{"compound": "Sr3InO", "space_group": "C2/m", "method": "r2SCAN+rVV10", "In 5s electron count per atom (filled states)": 1.6, "barycentre of the filled part of the In 5s band referenced to the Fermi energy [eV]": -5.16, "In 5p electron count per atom (filled states)": 3.2, "barycentre of the filled part of the In 5p band referenced to the Fermi energy [eV]": -1.07, "O 2p electron count per atom (filled states)": 5.4, "barycentre of the filled part of the O 2p band referenced to the Fermi energy [eV]": -4.07}
{"compound": "pinchite (Hg5O4Cl2)", "method": "r2SCAN with spin–orbit coupling", "valence-band spin splitting [meV]": 0.00, "linear-in-k valence-band spin-splitting parameter [eV Å]": 0.00, "conduction band spin-splitting energy [meV]": 0.00, "coefficient α of the linear-in-k spin splitting in the conduction band [eV Å]": 0.00}
{"compound": "C34H26O4", "space_group": "P-1", "method": "HSE06", "computed E_g [eV]": 1.85}
{"compound": "Cs2VS3", "space_group": "Cmcm", "method": "HSE06", "computed direct gap E_g^dir [eV]": 2.02}
{"compound": "K2CdF4", "space_group": "Pbam", "method": "r2SCAN", "average atomic basin volume of potassium from Bader analysis [Å³]": 18.7, "average atomic basin volume of cadmium from Bader analysis [Å³]": 15.1, "average atomic basin volume of fluorine from Bader analysis [Å³]": 16.2}
{"compound": "Rb2LaReN4", "space_group": "I-4", "method": "r2SCAN shifted to the HSE06 gap", "direct absorption onset at α = 1 μm⁻¹ [eV]": 3.00, "computed absorption onset energy minus bandgap [eV]": 0.12, "direct absorption onset at α = 10 μm⁻¹ [eV]": 3.42, "direct absorption coefficient at 589 nm [per μm]": 0.00, "ideal solar cell efficiency η (thickness L = 0.5 μm, direct absorption) [%]": 4.4}
{"compound": "Sr2Ag5Ga2", "space_group": "P4/mmm", "method": "r2SCAN", "width of the hyperbolic region [eV]": 0.00, "average imaginary part of the interband relative permittivity (800–2500 nm)": 34}
{"compound": "CeZrMoO6", "space_group": "P42nm", "method": "HSE06", "computed E_g [eV]": 1.48}